Simulation summary

InGaZnO₄ (amorphous), O vacancy (charge +1; the missing O was bonded to 1 In, 1 Ga and 1 Zn; nearest metals Ga at 1.7 Å, Zn at 2.1 Å, In at 2.4 Å, Zn at 3.0 Å and Ga at 3.5 Å) by HSE06 on r²SCAN geometries (remark: not checked against measurements; a learned potential made the glass; this form is never the stable one in HSE06) -> root-mean-square width of the entire electron spin resonance spectrum arising from indium, gallium and hydrogen hyperfine interactions 87.9 mT, standard deviation of the full EPR spectrum due to In, Ga and H hyperfine splittings excluding the largest-contributing nucleus 21.9 mT, normalized participation ratio of the spin density (~170-atom cell) 0.031